Calculated properties

With r²SCAN-D4//ωB97X-D3(BJ), we obtain for the dipolar dissociation (DD) channel e⁻ + YCl₃(CO) → Cl⁻ + [YCl₂(CO)]⁺ + e⁻ (gas phase) (remark: not checked against measurements) a thermochemical threshold at 0 K of 7.99 eV.